Compound, Space group, Functional, Density of electronic states at ε_F [per eV per atom]
Sc₄Pt₅Cu, P4/mmm, r2SCAN, 0.34
palladium(II) selenide, P6₃/mmc, r2SCAN, 0.46
Ti₄NbN₂, R-3m, r2SCAN, 0.55
dichromium phosphide, Pnma, r2SCAN, 0.65
Ti₈PdAu₃, P4/mmm, r2SCAN, 0.53
Y₃Mg₂Cu₇, R-3m, r2SCAN, 0.63
NbIr, P4/mmm, r2SCAN, 0.75
HfPdAu, Cmmm, r2SCAN, 0.25
Ni12ZnGe3, P4/mmm, r2SCAN, 0.57
TiNb₃, P4/mmm, r2SCAN, 1.31
Zr₂WPt, P4/mmm, r2SCAN, 0.61
π-Cr₃Ni₂N, -, r2SCAN, 0.66
RhPdSi₂, Pmc2₁, r2SCAN, 0.25
Sr₂RhAg, P4/mmm, r2SCAN, 0.29
La₂PN₄, Pnma, r2SCAN, 0.42
Y₄IrPd₂, R-3m, r2SCAN, 0.40
CaLa₂N₂, Immm, r2SCAN, 0.36
MgNiP, Pnma, r2SCAN, 0.42
Hf₂CoB₂, P4/mbm, r2SCAN, 0.31
Ta₄V₉, R-3m, r2SCAN, 0.97
BaGaN, Cm, r2SCAN, 0.34
Hf₂Rh₅Sb, Pbam, r2SCAN, 0.064
Mo₂Rh₃Ir₃, Amm2, r2SCAN, 0.67
ordered Hf₀.₅Zr₀.₅RhCuIn, P-4m2, r2SCAN, 0.60